[a mean-field microkinetic model on r2SCAN+rVV10//rev-vdW-DF2 (worse than guessing on published processes)] thermal ALD of NiAl on Al-terminated NiAl(100) from Ni(dmap)2, then AlH3(N(CH3)3), doses: 10 Pa for 2 s then 100 Pa for 10 s, with 5 s purges, dmap: 1-dimethylamino-2-propoxide (remark: this model missed its lab check; growth from the precursor alone may be false; the precursor already loosens a ligand as it lands; the model has no sink for the precursor's carbon, so any that stays limits growth; saturation is unsure, as dense layers rebuild the surface; unlimited, CVD-like growth from an endless supply of gas, off the film's composition, with solid C favoured; not yet steady): net Al gain per ALD cycle at a substrate temperature of 300 °C = 230000 atoms/nm², net Ni gain per ALD cycle at a substrate temperature of 300 °C = 22000 atoms/nm²
[a mean-field microkinetic model on RPBE//rev-vdW-DF2 (worse than guessing on published processes)] thermal ALD of CuAl on Al/Cu-terminated η2-CuAl(001) (axes b < c < a) from Cu(hfac)(vtms), then Al(C2H5)3, doses: 10 Pa for 2 s then 100 Pa for 10 s, with 5 s purges, hfac: hexafluoroacetylacetonate, vtms: vinyltrimethylsilane, SiC5H12 (remark: this model missed its lab check; the precursor already loosens a ligand as it lands; the model has no sink for the precursor's carbon, so any that stays limits growth; saturation is unsure, as dense layers rebuild the surface; no growth of CuAl, with solid Al2O3 favoured; that may be false, as this functional puts deposition too far uphill; the co-reactant alone keeps depositing its own metal): net Al gain per ALD cycle at a substrate temperature of 300 °C = 0.00 atoms/nm², net Cu gain per ALD cycle at a substrate temperature of 300 °C = 0.00 atoms/nm²